Calculated properties

Q: What does rev-vdW-DF2 give for W2VSnSe8 [P3m1, #156]?
A: The magnetization M is 0.08 μB per atom.

Task: estimate the vdW-DF2 result for FeCo4Pd2Pt3 [Pmm2].
Answer: magnetization M 1.16 μB per atom

Task: estimate the PBEsol result for RuPt2AgRh4 [R-3m, #166].
Answer: magnetization M 0.37 μB per atom

Q: What does HISS give for ZrCrAs [Pnma]?
A: The magnetization M is 0.00 μB per atom.

Q: What does PBEsol give for Zr3Co3Zn2Hg [Amm2, #38] (Amm2 order with 33% unlike pairs)?
A: The magnetization M is 0.03 μB per atom.

Q: What does PBEsol give for LiLa2FeO6 [R-3, #148] (-0.75% uniaxial strain along [0001]) (remark: not the ground state)?
A: The magnetization M is 0.30 μB per atom.

Q: What does PBEsol+SOC give for Co2AuSn [P4/mmm, #123] (-2% biaxial strain in the (100) plane)?
A: The magnetization M is 0.30 μB per atom.

Task: estimate the r²SCAN result for TiCo2Sn [P4/mmm] (-1% biaxial strain in the (001) plane).
Answer: magnetization M 0.51 μB per atom
As measured, unstrained TiCo2Sn (full Heusler, Fm-3m) has a saturation moment per atom of 0.49 μB.

Task: estimate the v2-sregTM result for Cu2CoGaSe4 [I-42m, #121].
Answer: magnetization M 0.28 μB per atom

Q: What does LDA+U give for TmTlTe2 [R-3m, #166] (remark: not the ground state)?
A: The magnetization M is 0.33 μB per atom.

Q: What does LDA give for TlCoCl3 [P63/mmc] (spins up-down-up-down)?
A: The magnetization M is 0.00 μB per atom.

Q: What does r²SCAN give for Eu2MnH6 [P-3m1, #164] (on the lattice of Eu2MgH6)?
A: The magnetization M is 2.07 μB per atom.

Q: What does r²SCAN give for Ta3NbFe4Co4Ga4 [P-43m, #215] (-1.5% biaxial strain in the (111) plane)?
A: The magnetization M is 0.25 μB per atom.

Q: What does LDA give for MnIrCoSn [F-43m, #216] (+2% uniaxial strain along [110])?
A: The magnetization M is 1.25 μB per atom.

Q: What does PBEsol give for SrMnZnP [P4/nmm, #129]?
A: The magnetization M is 0.34 μB per atom.

Task: estimate the PBEsol result for Co3AgAl4 [Im-3m, #229].
Answer: magnetization M 0.14 μB per atom